ωB97M-V//PBE0-D3(BJ) gives the gas-phase reaction Ta(nPr)F4 → TaHF4 + propene (remark: not checked against measurements) an enthalpy of reaction at 298 K of 129.3 kJ/mol, a Gibbs free energy of reaction at 298 K and 1 bar of 81 kJ/mol, a Gibbs free energy of reaction at 500 K and 1 bar of 46 kJ/mol and a Gibbs free energy of reaction at 700 K and 1 bar of 12 kJ/mol. rev-vdW-DF2 gives a 6-atom Ti cluster on monolayer WS2 (unreacted with the surface) (remark: the same calculation in r2SCAN+rVV10 missed its lab check; rests on an intact structure that is metastable against reacting with the surface) an energy of the heaped or upright form less the flat-lying form of 0.01 eV. optB88-vdW//r2SCAN+rVV10 predicts that the reaction Hf(OiPr)4 → C12H27HfO4* + H* (by C-H scission; Hf(OiPr)4 = tetraisopropoxohafnium) at a full inhibitor layer of butanethiol (bound by BuSH → C4H9* + S* + ½ H2; 2.7 per nm²), less one molecule per cell, on bare W(110) (1.48 nm² cell) (remark: not checked against measurements; no path to this product was searched; the inhibitors move aside, over an unknown barrier) has an adsorbed-product state energy with respect to the isolated reactants of -2.22 eV. r2SCAN+rVV10 gives the reaction O-H* + O-Hf(NEtMe)3* → (O)2Hf(NEtMe)2* + HNEtMe (later ligand exchange; following O-H* + Hf(NEtMe)4 → O-Hf(NEtMe)3* + HNEtMe; the grafted Hf is bonded to two O and one OH of the surface) on hydroxylated m-HfO₂(001) with 7.6 bridging OH groups per nm² (1.06 nm² surface cell) a R(H-N) in the transition-state geometry, new bond of 1.53 Å, a R(O-H) in the transition-state geometry, bond broken of 1.08 Å, a R(Hf-N) in the transition-state geometry, bond broken of 2.18 Å and a lower bound on the imaginary frequency of the transition state of 420 cm⁻¹. LAK predicts that NaGe₆As₆ (space group #12) (structure optimized with r2SCAN, axes chosen so that a > c > b) has a mean Fermi velocity vF of 4.47 ×10⁵ m/s. r2SCAN+rVV10 predicts that a single Ta adatom on bare AlN(10-10) (unreacted with the surface) (remark: this method missed its lab check) has a binding energy relative to the free atom (positive = bound) of 4.64 eV. binary-encounter-Bethe (BEB) theory on Hartree-Fock orbitals with an ωB97M-V threshold predicts that gaseous WClBr (name: bromochlorotungsten) (remark: not checked against measurements; Hartree-Fock's electronic state may differ from DFT's; a ground state's spin is unsure) has a Maxwellian EII rate coefficient at kT_e = 2 eV of 4.2e-16 m³/s, a Maxwellian EII rate coefficient at kT_e = 3 eV of 3.2e-15 m³/s, a Maxwellian EII rate coefficient at kT_e = 5 eV of 2e-14 m³/s and a Maxwellian EII rate coefficient at kT_e = 10 eV of 9.6e-14 m³/s. ωB97M-V/SMD//B3LYP-D4 predicts that the fourth transition state in the aqueous cleavage of the Si-O bond of SiF3-OSi(OH)2F (a cluster model of SiO2) by HF with H3O⁺ (3 further explicit waters, etchant at 1 mol/L, its parts already together, associative path; at this point: Si-O breaks) has a Wiberg bond index of the Si–O bond to the leaving group of 0.04, an IAO atomic charge at the Si centre of 2.08 e and a leaving O atom charge (IAO) of -0.89 e. harmonic transition-state theory on rev-vdW-DF2 predicts that the reaction Ru(C6H6)(chd)* + O* → Ru(cyclo[CCHCHCHCHCH])(chd)* + OH* on Ru(0001) precovered with 5.0 O per nm² (1.59 nm² cell, chd: 1,3-cyclohexadiene) (remark: this method missed its lab check on clean surfaces' barriers; the barrier may be too high, as the path starts above the reactants' lowest state; a lower path, on which other bonds change too, may exist; may be too fast, as any rise to the separated fragments isn't counted) has a log10 of the forward rate constant in site⁻¹ s⁻¹ at 200 °C and unit coverages of -3.7, a log10 of the forward rate constant in site⁻¹ s⁻¹ at 300 °C and unit coverages of -0.8 and a log10 of the forward rate constant in site⁻¹ s⁻¹ at 400 °C and unit coverages of 1.3. CCSD(T)//ωB97X-D3(BJ) predicts that the gas-phase dissociative electron attachment e⁻ + EtCOMe → CH3C(O)CH2 + CH3⁻ (parent molecule: 2-butanone) (remark: not checked against measurements) has a thermochemical threshold Eth(0 K) of 3.53 eV. GGA-PBEsol gives B27-titanium monoboride (structure optimized with r2SCAN, axes chosen so that a > c > b) a specific Sharvin conductance, (111) plane of 0.854 ×10¹⁵ S/m². r2SCAN+rVV10 predicts that the reaction N-H* + SiH(NMe2)3 → N-SiH(NMe2)2* + HNMe2 (first ligand exchange) on Si(100)-2×1 slab with one NH₂ on every dimer atom on one side of the row and one H on every dimer atom on the other (1.18 nm² supercell) has a ΔZPE (adsorbed reactants → transition state) of -0.05 eV, a change in zero-point energy from the separated reactants to the transition state of -0.06 eV, a ZPE correction to the pre-reaction adsorption energy of -0.01 eV and a ZPE(separated products) − ZPE(separated reactants) of 0.00 eV.